{"formula": "1,3-cyclohexadiene on Rh(211)", "case": "1.78 nm² cell, chd: 1,3-cyclohexadiene", "xc": "rev-vdW-DF2", "φ (coverage 2.2 nm⁻²) [eV]": 3.87, "q_Bader per adsorbate (average, 2.2 nm⁻²) [e]": -0.15, "φ (coverage 3.4 nm⁻²) [eV]": 3.63, "q_Bader per adsorbate (average, 3.4 nm⁻²) [e]": -0.22}
{"formula": "the reaction Ti(N(CH3)2)* → Ti(CH3NCH2)* + H* on Si-terminated C54-TiSi2(111)", "xc": "rev-vdW-DF2", "remark": "the barrier may be too low, as DFT didn't follow the whole path", "C–H distance in the transition state, breaking bond [Å]": 1.87, "absolute value of the transition-state imaginary frequency, frozen slab [cm⁻¹]": 486, "Bader charge on the adsorbate in the transition state (net) [e]": 0.61, "zero-point vibrational energy correction to the forward reaction barrier [eV]": -0.18}
{"formula": "isolated Xe⁰–Tl⁰ atom pair", "case": "lowest state found, referenced to the free atoms", "xc": "scalar-relativistic MP2", "remark": "not checked against measurements", "pair potential V(r) at r = 0.45 Å [eV]": 6495.9, "pair potential V(r) at r = 0.5 Å [eV]": 4729.5, "pair potential V(r) at r = 0.6 Å [eV]": 2664.6, "pair potential V(r) at r = 0.7 Å [eV]": 1555.7, "pair potential V(r) at r = 0.9 Å [eV]": 604.5, "pair potential V(r) at r = 1 Å [eV]": 386.5}
{"formula": "clean CaO(100) slab", "case": "reaction Ca(Me2amd)* + H(Me2amd)(g) → Ca(Me2amd)2* + H* (on O) (Me2amd = N,N'-dimethylacetamidinate) at a top Ca atom (originally bonded to 5 O), 1.37 nm² surface cell", "xc": "RPBE//r2SCAN+rVV10", "remark": "not checked against measurements; a state may be metastable", "ΔE of ligand uptake [eV]": 0.22}
{"formula": "tetragonal SrPdSn3", "sg": "No. 107", "case": "r2SCAN-relaxed structure", "xc": "LAK", "mean Fermi velocity v_F [×10⁵ m/s]": 8.59}
{"formula": "amorphous InGaZnO_x (In/Ga/Zn molar ratio 1/3/6)", "case": "Ga atom (neighbours O at 1.85, 1.86 and 1.86 Å; nearest metal Zn at 2.72 Å; 1.78 Å from the defect) with the most spin in its sphere at an O vacancy (charge +1; the missing O was bonded to 1 Ga and 2 Zn; nearest metals Zn at 1.6 Å, Ga at 1.8 Å, Zn at 2.4 Å, Zn at 2.6 Å and Ga at 2.8 Å)", "xc": "LAK on r2SCAN geometries", "remark": "not checked against measurements; a learned potential made the glass; the isotropic part lacks core polarization; this form is never the stable one in HSE06", "⁶⁹Ga isotropic hyperfine coupling constant [MHz]": 1764, "smallest-magnitude principal value of the ⁶⁹Ga hyperfine tensor [MHz]": 1687, "⁶⁹Ga hyperfine principal value (intermediate in magnitude) [MHz]": 1688, "⁶⁹Ga hyperfine principal value (largest in magnitude) [MHz]": 1918}
{"formula": "O vacancy near the interface of SiO2 on relaxed Si0.25Ge0.75(001)", "case": "0.1 Å into the Si0.25Ge0.75 from interface 1, total charge 0, reaction: Si-Si + H2 → Si-H + H-Si", "xc": "HSE06 + transition-state theory with a kT/h prefactor", "remark": "one path at one site in one model; the reactants have a lower arrangement; not checked against measurements", "log10 k_f (k_f in s⁻¹, ZPE-corrected) at 125 °C": -6.4, "log10 k_f (k_f in s⁻¹, ZPE-corrected) at 400 °C": 1.7}
{"formula": "gas-phase electron-impact dissociative ionization e + SnCl2(OH)2 → SnCl2(OH)⁺ + OH + 2e", "xc": "ωB97M-V//ωB97X-D3(BJ)", "remark": "not checked against measurements", "0 K thermochemical threshold energy [eV]": 12.13}